According to DD-RSH-CAM, an interstitial hydrogen atom in Al7BN8 (space group Cm) (alloy with ordered site occupancies) has a dNN(H–N) at q = +1 of 1.01 Å and a dNN(H–Al) at q = -1 of 1.87 Å.